DFT results

Formula; Symmetry; System; Theory; Result; expt.
Li3Ba3Lu2ScO9; C222_1, no. 20; -; r²SCAN+rVV10; "crystallographic density Dx 6.61 g/cm³; energy relative to competing phases 1 meV/atom; cohesive energy per atom 5.94 eV per atom"; -
GdCuHg10Se4S8; P1, no. 1; -; HSE06; computed band gap Eg 0.42 eV; -
CsAgTe; R-3, no. 148; -; r²SCAN+rVV10; "crystallographic density Dx 5.14 g/cm³; energy relative to competing phases 55 meV/atom; cohesive energy per atom 2.86 eV per atom"; -
Y2C electride; R-3m; (10-14) surface; r²SCAN+rVV10; surface energy per unit area 1.08 J/m^2; -
Ta3Nb3Sb2; P4mm, no. 99; -; r2SCAN; incompressibility 61 GPa; -
Ga2S3; Imm2; -; r2SCAN; electronic part of the relative permittivity at the r²SCAN level 5.48; Ga2S3 (γ, F-43m): electronic permittivity 5.8 (298 K, infrared reflectivity)
PdSiTe; P213; -; r2SCAN; net magnetic moment μ 0.00 Bohr magnetons per atom; -
InAl3P4; I-42m, no. 121; -; HSE06; computed band gap Eg 2.37 eV; -
PbY2ThTe6; C2/m, no. 12; -; r²SCAN+rVV10; E_f -1.31 eV per atom; -
Ta7Nb2InS2; P4/mmm, no. 123; -; r2SCAN; E_f -0.36 eV per atom; -
Cu2TaO4Cl; P-1, no. 2; -; r²SCAN+U+rVV10; crystallographic density Dx 6.63 g/cm³; -
AcAlF6; R-3, no. 148; -; HSE06; computed band gap Eg 10.02 eV; -